Calculated properties

Compound & System & Method & Remark & Result \\
\hline
otherwise H-covered GaN(0001) & reaction H2O(g) + C2H5* → OH* + C2H6(g) (exchange with a surface group; the molecule's H atom bonds to the surface group's C atom, and the rest of the molecule stays on the surface) at a surface Ga atom, H on three top atoms in four, a neighbouring Ga bears H, 1.05 nm² cell & ωB97M-V//r2SCAN+rVV10 & not checked against measurements & adsorption energy prior to reaction, negative for binding -1.39 eV; reaction energy ΔE, separated reactants → separated products -0.44 eV; pre-desorption reaction energy, from separated reactants to adsorbed products -0.97 eV; desorption energy of the gaseous product 0.54 eV \\
hydroxylated monoclinic HfO2(001), with 7.6 bridging OH per nm² & reaction O-AlMe(OiPr)* + H2O → O-Al(OH)(OiPr)* + CH4 (co-reactant's ligand exchange; following O-H* + AlMe2(OiPr) → O-AlMe(OiPr)* + CH4; the grafted Al is bonded to two O and one OH of the surface), 1.06 nm² cell & HSE06-D3(BJ)//r2SCAN+rVV10 & not checked against measurements & adsorption energy prior to reaction (negative values indicate binding) -1.02 eV; overall reaction energy ΔE (isolated reactants → isolated products) -1.47 eV; pre-desorption reaction energy E_rxn (vs. separated reactants) -1.79 eV; desorption energy of the gas-phase product 0.32 eV \\
TiN(111), with a full layer of NH in the places of the next N & reaction N-H* + ZrCl4 → N-ZrCl3* + HCl (first ligand exchange), 0.93 nm² cell & rev-vdW-DF2//r2SCAN+rVV10 & not checked against measurements & adsorption energy prior to reaction, negative for binding -1.43 eV; reaction energy ΔE, separated reactants → separated products -1.02 eV; pre-desorption reaction energy, from separated reactants to adsorbed products -1.42 eV; desorption energy of the gaseous product 0.40 eV \\
surface-fluorinated wurtzite ZnO(10-10), θ(F) = 11.9 nm⁻² & ligand transfer F* + HfCl4 → Cl* + HfFCl3, which hands Cl to a top Zn atom (originally bonded to 4 F and 1 O), 1.34 nm² cell & ωB97M-V//r2SCAN+rVV10 & not checked against measurements; the surface is metastable, as it has a lower form & pre-reaction adsorption energy, negative for a bound state -2.11 eV; overall reaction energy, separated reactants to separated products -0.73 eV; energy of the adsorbed product state with respect to the separated reactants -2.33 eV; product desorption energy 1.61 eV \\
Ge(110), with one H on each top Ge atom & etch step (*Ge)(*GeH)2Ge(NH2) + HCl(g) → (*Ge)(*GeH)GeCl(NH2) + *GeH2 (HCl breaking the Ge-Ge chain bond), 1.36 nm² cell & r2SCAN+rVV10 & not checked against measurements; a proton is already shared or passed in the adsorbed state & pre-reaction adsorption energy (negative = favorable) -0.67 eV \\
Al2O3(0001) (α phase, clean surface) & etch step Br2(g) → Br (on 1 Al) + Br (on 1 O), with the surface's O-Al formed (Br2 breaking its Br-Br bond), 1.37 nm² cell & RPBE//r2SCAN+rVV10 & not checked against measurements & pre-reaction adsorption energy (negative = favorable) -0.28 eV; product energy relative to the separated reactants 0.25 eV \\
chlorine-passivated Si0.5Ge0.5(100)-2×1 surface with a single Cl bonded to every dimer atom & etch step (*Ge)SiCl3 + H(g) → *Ge• + SiHCl3(g) (H• breaking the last Si-Ge back bond, from the Si side; once the site has reacted with 2 Cl2), at a site with one Si that starts bonded to Cl at 2.07, Cl at 2.07, Cl at 2.08, Cl at 2.69 and Ge at 2.55 Å, whose 2.55 Å bond breaks, 1.22 nm² cell & RPBE//r2SCAN+rVV10 & not checked against measurements; includes the strain of a crowded layer; one random arrangement of the alloy & pre-reaction adsorption energy (negative = favorable) 0.05 eV; ΔEr for the most favorable site identified (isolated reactants → isolated products) -5.36 eV \\
silicon (111) with a full monolayer of OH, one on each top-layer atom & etch step (*Si)3Si(OH) + HCl(g) → (*Si)2SiCl(OH) + *SiH (HCl breaking the Si-Si back bond), 1.15 nm² cell & rev-vdW-DF2//r2SCAN+rVV10 & not checked against measurements; a proton is already shared or passed in the adsorbed state & pre-reaction adsorption energy (negative = favorable) -0.56 eV \\